Calculated properties

[r2SCAN meta-GGA] GeSi2 (Cmcm): formation enthalpy = 0.60 eV per atom
[r2SCAN meta-GGA] Ge5C7 (Cm): formation enthalpy = 1.00 eV per atom
[r2SCAN meta-GGA] CdLaSbS (R-3m): formation enthalpy = -1.38 eV per atom
[r2SCAN meta-GGA] Mn2Au7 (P-31m) (remark: not the ground state): formation enthalpy = -0.12 eV per atom
[r2SCAN meta-GGA] Sc2TiO5 (Cmcm): formation enthalpy = -3.69 eV per atom
[DFT (PBEsol)] AgTbS2 (R-3m): formation enthalpy = -1.29 eV per atom
[r2SCAN meta-GGA] Co3NbV2 (P4/mmm) (remark: doubtful: it relaxed to a cell whose proportions differ from the given one's by over 8%): formation enthalpy = -0.14 eV per atom
[r²SCAN+D3(BJ)] TiPd3TeSe7 (Cm): formation enthalpy = -0.51 eV per atom
[vdW-DF-C09] Pt3SeS3Te2 (P3m1), P3m1 ordering, 17% unlike pairs (remark: doubtful: it includes the strain energy of another functional's geometry): formation enthalpy = -0.42 eV per atom
[r2SCAN meta-GGA] Au3Cu5Co2Fe2 (Cm): formation enthalpy = 0.11 eV per atom
[MACE-MPA-0 (machine-learned potential)] CuRuTi (I4mm): formation enthalpy = -0.26 eV per atom
[MACE-MPA-0 (machine-learned potential)] Nb3Ni4 (I4/mmm): formation enthalpy = -0.18 eV per atom
[PET-MAD-S 1.6 (machine-learned potential)] SnIn2MgN4 (Pmm2): formation enthalpy = -0.19 eV per atom
[DFT-LDA] Al4PtRh3 (Pmmm) (remark: doubtful: it includes the strain energy of another functional's geometry): formation enthalpy = -1.06 eV per atom
[HSE06 hybrid DFT] Ag3CoSr4 (R-3m) (remark: not the ground state): formation enthalpy = -0.11 eV per atom
[SCAN] Ge2Te5 (C2/m): formation enthalpy = 0.02 eV per atom